{"formula": "TaNbWMo", "sg": "F-43m", "case": "(110) surface, 6.8 Å film", "xc": "r²SCAN", "theoretical band gap [eV]": 0.00}
{"formula": "Ti2TaMo3", "sg": "P4mm", "case": "(110) surface, 8.9 Å film", "xc": "HSE06", "theoretical band gap [eV]": 0.00}
{"formula": "RbNaHg2Br6", "sg": "R-3", "case": "(11-20) surface, 14.2 Å film", "xc": "HSE12s+SOC", "remark": "doubtful: the cells may differ in a second way, such as a distortion that only some of them made, so their differences needn't come from the stated change", "theoretical band gap [eV]": 3.62}
{"formula": "In4PAs2Sb", "sg": "I-42m", "case": "(100) surface, 15.4 Å film", "xc": "HISS", "theoretical band gap [eV]": 0.00}
{"formula": "(11-20) KAsSeO6 surface", "sg": "P312, No. 149", "case": "7.3 Å film", "xc": "HSE06", "theoretical band gap [eV]": 4.22}
{"formula": "(010) Au6AgIn3 surface", "sg": "P21/m, No. 11", "case": "4.6 Å film", "xc": "HSE06", "theoretical band gap [eV]": 0.00}
{"formula": "Y3Al2N5", "sg": "Immm", "xc": "rev-vdW-DF2", "theoretical band gap [eV]": 0.58}
{"formula": "ordered Zr0.25Ti0.75SSe", "case": "isolated sheet", "xc": "PBEsol", "theoretical band gap [eV]": 0.00}
{"formula": "EuAgSeF", "case": "(101)-oriented film, about 11 Å thick", "xc": "HSE06", "remark": "doubtful", "theoretical band gap [eV]": 1.09}
{"formula": "(100) Ti5WZn2 surface", "sg": "I4/mmm, No. 139", "case": "11.3 Å film", "xc": "HISS", "theoretical band gap [eV]": 0.00}
{"formula": "(010) Sr4BiBr5 surface", "sg": "C2/m, No. 12", "case": "9.2 Å film", "xc": "r²SCAN", "theoretical band gap [eV]": 1.24}
{"formula": "(10-10) Sr3P2 surface", "sg": "P-3m1, No. 164", "case": "4.4 Å film", "xc": "mBEEF", "theoretical band gap [eV]": 0.00}